First-principles data

Q: What does PBEsol on HSE06 geometries give for a Si vacancy (charge -1; spin moment 1 μB; 2.1 Å into the Si from the interface; nearest its centre are Si at 1.5 Å, Si at 2.1 Å and Si at 2.1 Å) in a stack of SiO2 on Si(001) under 1.5% biaxial compression (remark: atoms' shifts narrowly missed their lab check; one small model of the interface)?
A: The defect-induced initial-state Si 2p core-level shift for one atom 1.5 Å from the defect center is 0.48 eV, the defect-induced Si 2p BE shift without final-state effects (one atom 2.1 Å from the defect center, lower signed value of the 2 site types there) is -0.68 eV, the defect-induced Si 2p BE shift without final-state effects (one atom 2.1 Å from the defect center, higher signed value of the 2 site types there) is -0.30 eV, the defect-induced initial-state Si 2p core-level shift for one atom 2.5 Å from the defect center is -0.43 eV, the defect-induced initial-state O 1s core-level shift for one atom 2.6 Å from the defect center is -0.47 eV and the defect-induced initial-state O 1s core-level shift for one atom 3.0 Å from the defect center is -0.44 eV.